* ScCu2GaO4(11-20) surface [P-3m1, No. 164], 7.7 Å thin film: r²SCAN mean distance to the nearest neighbour 1.870 Å, distance between the film's outermost nuclei 6.273 Å, shortest distance between two atoms 1.815 Å
* MoSiC2(10-10) surface [P63mc, No. 186], 5.4 Å thin film: GGA-PBEsol mean distance to the nearest neighbour 1.860 Å, distance between the film's outermost nuclei 4.236 Å, shortest distance between two atoms 1.811 Å
* Hf3Ti2N5 [C2/m], (100) surface, 4.5 Å film: GGA-PBE mean distance to the nearest neighbour 2.012 Å, distance between the film's outermost nuclei 3.440 Å, shortest distance between two atoms 1.945 Å
* ilmenite-type ZnGeO3(11-20) surface, 7.6 Å thin film: GGA-PBE mean distance to the nearest neighbour 1.883 Å, distance between the film's outermost nuclei 7.169 Å, shortest distance between two atoms 1.774 Å
* ordered W0.5Mo0.5Si2(110) surface [Cmme, No. 67], 3.9 Å thin film: GGA-PBE mean distance to the nearest neighbour 2.406 Å, distance between the film's outermost nuclei 3.848 Å, shortest distance between two atoms 2.347 Å
* CdZnPF [P-6m2], (11-20) surface, 6.1 Å film: LDA mean distance to the nearest neighbour 2.252 Å, distance between the film's outermost nuclei 4.393 Å, shortest distance between two atoms 2.225 Å
* CaAg(010) surface [Cmcm, No. 63], 5.7 Å thin film: GGA-PBE mean distance to the nearest neighbour 3.008 Å, distance between the film's outermost nuclei 3.079 Å, shortest distance between two atoms 2.863 Å
* beta-Si3N4(0001) surface, 4.4 Å thin film: GGA-PBEsol mean distance to the nearest neighbour 1.671 Å, distance between the film's outermost nuclei 3.616 Å, shortest distance between two atoms 1.614 Å